With HSE06 hybrid DFT, we obtain for Ga₃NPSb(100) [Imm2, orthorhombic] (thickness t = 7.3 Å) (remark: doubtful: it includes the strain energy of another functional's geometry) a surface energy of 0.40 J/m².
With DFT-LDA, we obtain for a sheet of MgPbBr4 [P2/m] (1 layer) an electron affinity (EA) of 4.02 eV.
With DFT-LDA, we obtain for a sheet of Zr2TiSnTe8 [P2/m] (2 layers) a theoretical band-gap energy of 0.00 eV.
Calculations on TiNbAu₈ [P4/m, tetragonal] with r2SCAN meta-GGA yield a density of states N(E) averaged over approximately E_F ± 0.4 eV of 0.528 states/eV per atom, a DOS spin polarization near E_F of 41.01 %, a Hill shear modulus of 40.90 GPa, a polycrystalline Young's modulus (Hill) of 113.2 GPa, a largest single-site spin moment (m_max) of 0.812 Bohr magnetons and an enthalpy of mixing ΔH_mix from the I4/m end members TiAu₄ and NbAu₄ of -6.624 meV/atom.
With MS-PBEl, we obtain for a slab cut parallel to the (001) plane of VW (around 9 Å thick, {110} surface in the parent cubic setting, substitutional Cr on the outermost V sites) a density of states N(E) averaged over approximately E_F ± 0.2 eV of 0.774 states/eV per atom.
Calculations on ordered MoSi₀.₅Ge₁.₅(010) [Cm, monoclinic] (thickness t = 6.5 Å) with r2SCAN meta-GGA yield an average nearest-neighbor distance of 2.560 Å, a separation of the film's two opposite outermost atomic planes of 5.098 Å and a closest atom–atom distance of 2.497 Å.
Calculations on Y5Nb2O12 [C2/m] with SOGGA yield a theoretical band-gap energy of 0.00 eV.
Calculations on ScTiCo₂(110) [P4/mmm, tetragonal] (thickness t = 4.2 Å) with rMS-RPBEl (remark: doubtful) yield a theoretical band-gap energy of 0.00 eV.